According to r2SCAN+rVV10, Y6SnAs2Te3 (space group C2/m) has an electronic density of states N(EF) with SO coupling of 0.34 per eV per atom. According to DFT (r2SCAN), Ba2Au4In3Sb (space group P-4m2) has an electronic density of states N(EF) with SO coupling of 0.62 per eV per atom. At the r2SCAN+rVV10 level, La4P2TeS (space group P2/m) shows an electronic density of states N(EF) with SO coupling of 0.41 per eV per atom. At the DFT (r2SCAN) level, Ca5Pd4Pt (space group P4/mmm) shows an electronic density of states N(EF) with SO coupling of 0.29 per eV per atom. At the DFT (r2SCAN) level, YIrGe (space group Pnma) shows an electronic density of states N(EF) with SO coupling of 0.32 per eV per atom. At the DFT (r2SCAN) level, Y2MgAu4In (space group P4/mmm) shows an electronic density of states N(EF) with SO coupling of 0.43 per eV per atom. According to DFT (r2SCAN), Ta4GaGeC2 (space group P-6m2) has an electronic density of states N(EF) with SO coupling of 0.34 per eV per atom. At the DFT (r2SCAN) level, ScAuAl2 (space group Cmcm) shows an electronic density of states N(EF) with SO coupling of 0.47 per eV per atom.